formula  space group  system  theory  result
MoCuAl10  #2  neutral boron interstitial (B_i), 36 atoms per supercell  HSE06  density of electronic states g(E) within roughly 0.4 eV on either side of the Fermi level 0.364 states/eV per atom
HfFe6Ga6  #71  neutral gallium-site vacancy (V_Ga) (site 2 of 3), 26 atoms per supercell  BEEF-vdW  density of electronic states g(E) within roughly 0.4 eV on either side of the Fermi level 0.655 states/eV per atom; spin polarisation in the vicinity of the Fermi level -26.77 %; net spin magnetisation per cell 22.7 μB; largest atomic spin magnetic moment 2.060 μB
La2ScIr4Sb3  #21  -  HSE06  density of electronic states g(E) within roughly 0.4 eV on either side of the Fermi level 0.397 states/eV per atom
RhPt2Cu5  #139  -  r2SCAN+D3(BJ)  density of electronic states g(E) within roughly 0.4 eV on either side of the Fermi level 0.788 states/eV per atom
Mg3Y  #221  neutral antisite yttrium on the magnesium sublattice (Y_Mg), 32 atoms per supercell  r²SCAN  density of electronic states g(E) within roughly 0.4 eV on either side of the Fermi level 0.735 states/eV per atom
Pt4S4Se3Te  Pm  -  r2SCAN+D3(BJ)  density of electronic states g(E) within roughly 0.4 eV on either side of the Fermi level 0.168 states/eV per atom
TiTa6W5  Immm  neutral Ta vacancy (next to 1 Ti and 7 W), 24-atom cell  PBEsol  density of electronic states g(E) within roughly 0.4 eV on either side of the Fermi level 0.966 states/eV per atom
PdAuSn4  #123  gallium replacing tin (Ga_Sn), 1-in-16 replacement  HSE06  density of electronic states g(E) within roughly 0.4 eV on either side of the Fermi level 0.349 states/eV per atom